terbium platinum phosphide TbPtP [P-6m2] | LDA+U | net moment 2.04 μB/atom
Na5RuO4 [C2/m] | DFT-PBEsol | net moment 0.30 μB/atom
Ni-Pd compound Ni4Pd [Immm] | r2SCAN+rVV10 | net moment 0.69 μB/atom
Ti-Nb-Fe compound TiNbFe4 [P-3m1], (10-10) facet, 8.1 Å thick layer | DFT-PBEsol | net moment 0.72 μB/atom
Rb2OsF6 [Fm-3m] | r2SCAN+D3(BJ)-ATM | net moment 0.22 μB/atom
Li5RuO4 [C2/m] | DFT-HSE06 | net moment 0.30 μB/atom
titanium chromium copper telluride Ti2Cr2CuTe8 [Imm2] | vdW-DF-C09 | net moment 0.44 μB/atom
strontium nickel zinc fluoride SrNi2ZnF8 [Cmmm], (010) facet, 10.5 Å thick layer | DFT-HSE06 | net moment 0.33 μB/atom
Pt-Ni-Ag compound Pt2NiAg [R-3m] | DFT-HSE06 | net moment 0.41 μB/atom
tungsten chromium boride WCrB2 [I41md], (100) facet, 7.5 Å thick layer | DFT-PBEsol | net moment 0.13 μB/atom
CeRuAsO [P4/nmm], (100) surface, 6.1 Å film | DFT-PBEsol | net moment 0.13 μB/atom
cesium nickel oxide Cs4NiO4 [C2/m] | PBEsol+SOC | net moment 0.22 μB/atom
FeCoPt6 [Fm-3m] | GAM | net moment 1.03 μB/atom
Zr2FeSi2 [C2/m], (010) surface, 7.7 Å film | DFT-HSE06 | net moment 0.36 μB/atom
Nb-Co compound NbCo3 [Pmmn], (001) facet, 9.0 Å thick layer | DFT-r2SCAN | net moment 0.64 μB/atom
iron cobalt palladium boride Fe3Co4PdB8 [P1] | DFT-r2SCAN | net moment 0.15 μB/atom
Co-Fe compound CoFe [R-3m] | vdW-DF-C09 | net moment 2.19 μB/atom; vs experiment: CoFe (CsCl type (B2), Pm-3m): saturation moment per atom = 2.35 μB (atomically ordered)
Pt-Ni-Pd-Cu compound Pt4Ni3Pd3Cu2 [I4/mmm] | DFT-HSE06 (remark: doubtful) | net moment 0.40 μB/atom
FeCo2Ni2 [R-3m], (10-11) surface, 8.5 Å film | DFT-r2SCAN | net moment 1.62 μB/atom
Mn-Pd-Ag compound Mn2Pd6Ag [C2/m], (100) facet, 4.1 Å thick layer | DFT-PBEsol (remark: not the ground state) | net moment 1.14 μB/atom
YMnAu4 [P4/mmm], (110) surface, 10.0 Å film | DFT-HSE06 | net moment 0.75 μB/atom
Ru-Co compound Ru2Co3 [C2/m], (100) facet, 3.6 Å thick layer | r2SCAN+rVV10 | net moment 2.01 μB/atom
iron nickel boride Fe3NiB2 [Fmm2] | r2SCAN+rVV10 | net moment 1.20 μB/atom
vanadium aluminum fluoride VAlF5 [Immm], (001) facet, 3.8 Å thick layer | HSEsol | net moment 0.43 μB/atom
H2V2O5 [C2/m], (100) surface, 11.9 Å film | DFT-HSE06 | net moment 0.22 μB/atom
Gd-Au-Sn compound GdAuSn [P63mc] | r2SCAN+SOC | net moment 2.34 μB/atom
La-Gd-Cd compound LaGdCd6 [P-6m2] | DFT-PBEsol | net moment 0.91 μB/atom
FeCo2Si2 [Pmma] | OFR2 | net moment 0.45 μB/atom
Cs2IrCl4Br2(100) slab [I4/mmm], 11.1 Å thick layer | DFT (LDA) | net moment 0.11 μB/atom
Ni-Cu compound Ni3Cu4 [C2/m], (001) facet, 15.6 Å thick layer | DFT-r2SCAN | net moment 0.22 μB/atom
Ca2CuFeO3Se(100) slab [P4/nmm], 5.7 Å thick layer | DFT-r2SCAN | net moment 0.61 μB/atom
VSi2O6(001) slab [C2/c], 10.0 Å thick layer | DFT-r2SCAN | net moment 0.11 μB/atom